First-principles data

Ba2TiSe2S2 in I4/mmm by GW (G0W0 from HSE06) => calculated minimum direct energy gap 0.81 eV, quasi-particle pole strength at the valence band top 0.75, QP renormalization factor Z_CBM 0.72
RbLiPdF₆ in P312 by r2SCAN => calculated minimum direct energy gap 2.85 eV